Q: What does DFT (r2SCAN) give for a defect pair of a missing carbon atom and an oxygen atom occupying a carbon lattice site (VC–OC) in 4H-SiC (first defect on the hexagonal (h) and second on the cubic (k) C site, net magnetic moment 0 μB when the charge is +2 and 1 μB when it is +1) (remark: this method missed its lab check)?
A: The double donor level (+/2+) above E_v is 0.86 eV and the double donor level (+/2+) below E_c is 1.75 eV.